First-principles data

Formula & Space group & System & Functional & Result \\
\hline
Sc2(HPO3)3 & P6_3/m & at 300 K & DFT-r2SCAN & median free path (heat carriers) 24 nm; median lifetime (heat carriers) 7.6 ps \\
gallium metaphosphate & P2_1/c & at 600 K & DFT-r2SCAN & median free path (heat carriers) 4.3 nm; median lifetime (heat carriers) 1.9 ps \\
Dy2O3 & Ia-3 & at 600 K & DFT-r2SCAN & median free path (heat carriers) 68 nm; median speed (heat carriers) 2.6 km/s; median lifetime (heat carriers) 22 ps \\
KNa2YSi6O15 & Imma & at 300 K & DFT-r2SCAN & median free path (heat carriers) 13 nm; median lifetime (heat carriers) 4.1 ps \\
copper selenate & P-1 & at 300 K & DFT-r2SCAN & median free path (heat carriers) 13 nm; median lifetime (heat carriers) 5.4 ps \\
BaMg2Si2O7 & C2/c & at 300 K & DFT-r2SCAN & median free path (heat carriers) 10 nm; median lifetime (heat carriers) 2.7 ps \\
rhodium sulfate & R-3 & at 300 K & DFT-r2SCAN & median free path (heat carriers) 19 nm; median speed (heat carriers) 2.8 km/s; median lifetime (heat carriers) 6.9 ps \\
Na2SrMg(PO4)2 & C2/c & at 300 K & DFT-r2SCAN & median free path (heat carriers) 4.4 nm; median lifetime (heat carriers) 1.8 ps \\
CdSO4·H2O & P2_1/c & at 300 K & DFT-r2SCAN & median free path (heat carriers) 18 nm \\
Ba2Sc2(B2O5)(BO3)2 & C2/c & at 300 K & DFT-r2SCAN & median free path (heat carriers) 9.2 nm; median lifetime (heat carriers) 4.7 ps \\
Yb2RuH6 & Fm-3m & at 300 K & DFT-r2SCAN & median free path (heat carriers) 39 nm; median lifetime (heat carriers) 18 ps \\
RbWO(P2O7) & P21/c & at 300 K & r²SCAN+U & median free path (heat carriers) 4.6 nm; median lifetime (heat carriers) 3.5 ps \\
SrTi4(AsO4)6 & R-3 & at 300 K & DFT-r2SCAN & median free path (heat carriers) 2.7 nm; median speed (heat carriers) 1.8 km/s; median lifetime (heat carriers) 1.6 ps \\
La3Al5S12 & Ia-3d & at 300 K & DFT-r2SCAN & median free path (heat carriers) 190 nm; median speed (heat carriers) 3.0 km/s; median lifetime (heat carriers) 37 ps \\
K2LiVO4 & C2/m & at 300 K & DFT-r2SCAN & median free path (heat carriers) 4.7 nm; median lifetime (heat carriers) 1.8 ps \\
LiAlB14 & Imma & at 600 K & DFT-r2SCAN & median free path (heat carriers) 1.8 nm; median speed (heat carriers) 3.0 km/s; median lifetime (heat carriers) 0.70 ps \\